crystal & system & method & remark & result \\
\hline
fluorinated α-phase Al$_{2}$O$_{3}$(0001) with 15.3 F per square nanometre & ligand transfer F* + GeCl4 → Cl* + GeFCl3, which hands Cl to a top Al atom (originally bonded to 3 O and 3 F), 1.37 nm² cell & HSE06-D3(BJ)//r2SCAN+rVV10 & not checked against measurements; a surface atom is also pulled from its site; the product has a lower form & E$_{rxn}$, isolated reactants to isolated products 2.87 eV; desorption energy of the gaseous reaction product 0.73 eV \\
Mo(110) at zero adsorbate coverage & etch step XeF2(g) → F (on 2 Mo) + XeF (on 2 Mo) (XeF2 breaking its Xe-F bond), 1.12 nm² cell & RPBE//r2SCAN+rVV10 & not checked against measurements & product energy with respect to the separated reactants -2.77 eV \\
splitting of surface-bound CH$_{3}$NH$_{2}$ into surface-bound CH$_{3}$NH and one hydrogen adatom on the nickel/silicon-terminated (010) face of NiSi (b the shortest axis, c the longest) & - & optB88-vdW//rev-vdW-DF2 & not checked against measurements & reaction energy for separately adsorbed reactants and products -0.31 eV \\
dissociation of adsorbed CH$_{2}$C(O)CHC(CH$_{2}$)O into adsorbed CH$_{2}$C(O)CHC(CH)O and H on Rh(111) & - & rev-vdW-DF2 & not checked against measurements & reaction energy for separately adsorbed reactants and products 0.54 eV \\